Calculated properties

Task: estimate the r2SCAN+U result for orthorhombic Sr$_4$FeO$_5$ (Pmmm).
Answer: net spin moment 0.0 Bohr magnetons per atom

Task: estimate the PBE result for trigonal LiCrVF$_6$ (P-31c).
Answer: density ρ 3.72 g/cm³, formation energy ΔE$_{cp}$ relative to the most competing phases 43 meV atom⁻¹ and cohesive energy 4.69 eV per atom